Calculations on tetragonal ZrPd2Au (I4/mmm, no. 139) (at 5 GPa) with r2SCAN yield a lattice constant a of 4.027 angstrom, a length of lattice vector c of 8.032 angstrom, a crystal density of 12.78 g/cc, an average distance from each atom to its closest neighbor of 2.843 angstrom, a smallest first-neighbour distance of palladium of 2.843 angstrom and a maximum distance from Pd to its first-shell neighbors of 2.847 angstrom.

With SevenNet-l3i5 (machine-learned potential), we obtain for monoclinic Cu2HgSiSeS2Te (Cm, no. 8) (-1% uniaxial deformation along [100]) an energy relative to the unstrained structure of 0.540 meV/atom and a uniaxial stress (tension positive) of -0.756 GPa.